DFT results

The (100) facet of F3Li2Rb in I4/mmm (9.6 Å film) was studied in r2SCAN meta-GGA, where its E_vac − E_CBM equals 0.50 eV.
The (100) facet of Cs2Hg2SnTe4 in C2/m (8.1 Å film) was studied in DFT-LDA, where its E_vac − E_CBM equals 3.54 eV.
The (110) facet of zinc metavanadate in Amm2 (5.6 Å film) was studied in HSE06 hybrid DFT, where its E_vac − E_CBM equals 5.19 eV.
Within r2SCAN meta-GGA, the (11-20) facet of BaIrO6Pt in P312 (7.9 Å film) is found to have an E_vac − E_CBM of 5.34 eV.